At the r²SCAN+rVV10//rev-vdW-DF2 level, the surface step Si3H8(ads) → SiH3SiH2(ads) + SiH3(ads) on Co/Si-terminated CoSi(100) with a preadsorbed PF3 coverage of 4.3 nm⁻² (1.17 nm² cell) (remark: not checked against measurements; the slab's lower magnetic state isn't used) shows a reaction energy for separately adsorbed reactants and products of -1.00 eV.
According to optB88-vdW//rev-vdW-DF2, the reaction CH2CH2N(CH2)CH2* → CH2CHN(CH2)CH2* + H* on Al-terminated Ni2Al3(10-11) (remark: not checked against measurements) has a reaction energy for separately adsorbed reactants and products of 0.07 eV.
At the RPBE//rev-vdW-DF2 level, Al(CH3)3(ads) → Al(CH3)2(ads) + CH3(ads) on RhAl(110) (Al/Rh termination, Al precoverage 15.8 nm⁻²) (1.01 nm² cell) (remark: this method puts whole depositions too far uphill; the surface itself rearranges) shows a reaction energy for separately adsorbed reactants and products of -0.31 eV.
According to r²SCAN+rVV10//rev-vdW-DF2, the reaction CH3O* → HCHO* + H* on Al-terminated NiAl(100) (remark: not checked against measurements) has a reaction energy for separately adsorbed reactants and products of -0.10 eV.
According to optB88-vdW//rev-vdW-DF2, SiHF* dissociation to SiF* + H* on the CoSi2(110) surface exposing both Co and Si (remark: not checked against measurements) has a reaction energy for separately adsorbed reactants and products of -0.28 eV.
According to r²SCAN on r²SCAN+rVV10 geometries, the reaction Ge-Se + NH3 → Ge-NH2 + H-Se of one molecule with one Ge-Se bond in GeSe glass (at one 2.4 Å bond picked as typical, with the attacked Ge bonded to 4 Se, and the leaving Se to 2 Ge at an angle of 98° to the bond) (remark: the same calculation in r2SCAN+rVV10 missed its lab check on reaction energies; a learned potential made the glass) has a ΔE_rxn (vs. free molecule + empty glass, negative = favourable) of 1.51 eV.
According to rev-vdW-DF2, the surface reaction CH3CH2CH2CH2_ads → CH3CH2CH2CH_ads + H_ads on single-crystal Rh(100) (remark: not checked against measurements) has a reaction energy for separately adsorbed reactants and products of -0.30 eV.
According to r²SCAN+rVV10//rev-vdW-DF2, the elementary step AlH(CH3)* → Al(CH3)* + H* on the Al/Cu-terminated η2-CuAl(001) surface, with cell axes ordered b < c < a (remark: this method puts whole depositions too far uphill) has a reaction energy for separately adsorbed reactants and products of 0.52 eV.